crystal & system & theory & remark & initial-state chemical shift of the O 1s binding energy from its mean in the defect-free film [eV] & ΔEB(O 1s, initial state) with respect to the same site in the defect-free cell [eV] \\
\hline
In-Zn-O in the amorphous phase (In:Zn at. ratio 1:2) & O atom (bonded to 1 In and 3 Zn; 3.11 Å from the defect) at interstitial H (charge -1; as a hydroxyl; nearest metals Zn at 2.3 Å, Zn at 2.4 Å, In at 2.8 Å, Zn at 3.0 Å and In at 3.0 Å) & DFT (r2SCAN) & not checked against measurements; a learned potential made the glass; it may ionize in a larger cell; metals trap two of the electrons, and in HSE06 such forms are almost never as stable as charge +1; without the cell's charged background, about 0.2 eV higher per unit of positive charge; with the core hole its sign may differ & 0.19 & -0.01 \\
In-Ga-O in the amorphous phase (In:Ga at. ratio 1:5) & O atom (bonded to 3 Ga; 3.20 Å from the defect) at an O vacancy with one H 3.0 Å away (charge -1; as H on metal; the missing O was bonded to 3 Ga; the metals nearest to the vacant site are Ga at 1.4 Å, Ga at 1.7 Å, Ga at 2.2 Å, Ga at 3.5 Å and Ga at 3.5 Å) & DFT (r2SCAN) & not checked against measurements; a learned potential made the glass; metals trap two of the electrons, and in HSE06 such forms are almost never as stable as charge +1; includes a lasting rearrangement of the glass; without the cell's charged background, about 0.2 eV higher per unit of positive charge; with the core hole its sign may differ & -0.04 & -0.05 \\
underdense amorphous InGaZnO4 of density 5.53 g/cm³ & O atom (bonded to 1 In and 3 Zn; 3.54 Å from the defect) at interstitial H (charge +1; as a hydroxyl; nearest metals Ga at 2.3 Å, Zn at 2.3 Å, Zn at 2.7 Å, Ga at 2.8 Å and In at 3.0 Å) & DFT (r2SCAN) & not checked against measurements; a learned potential made the glass; without the cell's charged background, about 0.2 eV higher per unit of positive charge; with the core hole its sign may differ & 0.52 & 0.40 \\
amorphous mixed oxide of indium, gallium and zinc in the atomic proportions 1:2:1 & O atom (bonded to 1 In, 1 Ga and 1 Zn; 3.22 Å from the defect) at interstitial H (charge -1; as H on metal; nearest metals Ga at 1.6 Å, Ga at 2.7 Å, Zn at 2.7 Å, Zn at 3.0 Å and Zn at 3.3 Å) & DFT (r2SCAN) & not checked against measurements; a learned potential made the glass; usually not the lowest form at this charge; without the cell's charged background, about 0.2 eV higher per unit of positive charge; with the core hole its sign may differ & -0.31 & -0.10 \\
Ga-Zn-O in the amorphous phase (Ga:Zn at. ratio 1:5) & O atom (bonded to 1 Ga and 3 Zn; 2.89 Å from the defect) at interstitial H (charge -1; as H on metal; nearest metals Zn at 1.7 Å, Zn at 2.0 Å, Zn at 2.4 Å, Zn at 2.5 Å and Zn at 2.9 Å) & DFT (r2SCAN) & not checked against measurements; a learned potential made the glass; usually not the lowest form at this charge; without the cell's charged background, about 0.2 eV higher per unit of positive charge; with the core hole its sign may differ & 0.03 & -0.29 \\
In-Ga-O in the amorphous phase (In:Ga at. ratio 2:1) & O atom (bonded to 3 In and 1 Ga; 2.95 Å from the defect) at interstitial H (charge +1; as a hydroxyl; nearest metals In at 2.3 Å, In at 2.5 Å, In at 2.8 Å, In at 2.8 Å and In at 2.8 Å) & DFT (r2SCAN) & not checked against measurements; a learned potential made the glass; without the cell's charged background, about 0.2 eV higher per unit of positive charge; with the core hole its sign may differ & 0.48 & 0.09 \\
amorphous mixed oxide of indium, gallium and zinc in the atomic proportions 2:3:1 & O atom (bonded to 1 In and 2 Ga; 3.88 Å from the defect) at interstitial H (charge +1; as a hydroxyl; nearest metals Ga at 2.5 Å, In at 2.7 Å, In at 2.9 Å, Zn at 3.1 Å and Ga at 3.1 Å) & DFT (r2SCAN) & not checked against measurements; a learned potential made the glass; without the cell's charged background, about 0.2 eV higher per unit of positive charge; with the core hole its sign may differ & -0.17 & 0.10 \\
amorphous mixed oxide of indium, gallium and zinc in the atomic proportions 10:1:1 & O atom (bonded to 3 In; 3.50 Å from the defect) at interstitial H (charge +1; as a hydroxyl; nearest metals Ga at 2.4 Å, In at 2.6 Å, In at 2.8 Å, In at 2.9 Å and Zn at 3.2 Å) & DFT (r2SCAN) & not checked against measurements; a learned potential made the glass; includes a lasting rearrangement of the glass; without the cell's charged background, about 0.2 eV higher per unit of positive charge; with the core hole its sign may differ & -0.72 & -0.13 \\
amorphous mixed oxide of indium, gallium and zinc in the atomic proportions 3:1:2 & O atom (bonded to 3 In and 1 Zn; 2.94 Å from the defect) at an O vacancy holding one H (charge -1; as H on metal; the missing O was bonded to 1 In and 3 Zn; nearest metals Zn at 1.7 Å, Zn at 1.9 Å, In at 2.0 Å, Zn at 2.1 Å and Zn at 3.3 Å) & DFT (r2SCAN) & not checked against measurements; a learned potential made the glass; it may ionize in a larger cell; metals trap two of the electrons, and in HSE06 such forms are almost never as stable as charge +1; without the cell's charged background, about 0.2 eV higher per unit of positive charge; with the core hole its sign may differ & 0.10 & -0.02 \\
amorphous mixed oxide of indium, gallium and zinc in the atomic proportions 5:1:3 & O atom (bonded to 3 In and 1 Zn; to 3 In without the defect; 2.96 Å from the defect) at an O vacancy holding one H (charge -1; as H on metal; the missing O was bonded to 2 In and 2 Zn; nearest metals In at 1.7 Å, In at 2.0 Å, Zn at 2.3 Å, Zn at 2.9 Å and Ga at 3.6 Å) & DFT (r2SCAN) & not checked against measurements; a learned potential made the glass; it may ionize in a larger cell; metals trap two of the electrons, and in HSE06 such forms are almost never as stable as charge +1; without the cell's charged background, about 0.2 eV higher per unit of positive charge; with the core hole its sign may differ & 0.27 & 0.50 \\
amorphous mixed oxide of indium, gallium and zinc in the atomic proportions 2:1:1 & O atom (bonded to 2 Ga and 2 Zn; to 1 In and 2 Ga without the defect; 2.35 Å from the defect) at interstitial H (charge -1; as H on metal; nearest metals In at 1.8 Å, Ga at 1.9 Å, Ga at 2.7 Å, Ga at 3.2 Å and In at 3.2 Å) & DFT (r2SCAN) & not checked against measurements; a learned potential made the glass; the structure isn't a minimum in HSE06; usually not the lowest form at this charge; includes a lasting rearrangement of the glass; without the cell's charged background, about 0.2 eV higher per unit of positive charge; with the core hole its sign may differ & 0.29 & 0.04 \\
amorphous mixed oxide of indium, gallium and zinc in the atomic proportions 1:4:1 & O atom (bonded to 1 In and 2 Ga; to 1 In and 3 Ga without the defect; 2.90 Å from the defect) at an O vacancy holding two H (charge 0; as two H on metals; the missing O was bonded to 1 In, 1 Ga and 1 Zn; nearest metals Ga at 1.7 Å, Zn at 2.1 Å, In at 2.3 Å, Ga at 3.3 Å and Ga at 3.7 Å) & DFT (r2SCAN) & not checked against measurements; a learned potential made the glass; with the core hole its sign may differ & 0.20 & 0.01 \\